Computed values

We ran GGA-PBEsol on randomly distributed substitutional Ni on Cu sites in Cu in Fm-3m (5.8 defects per 100 lattice sites) and found that its typical distance from Ni to the nearest Ni is 3.21 Å, its typical distance from Ni to the nearest Cu is 2.49 Å and its typical distance from Cu to the nearest Cu is 2.50 Å.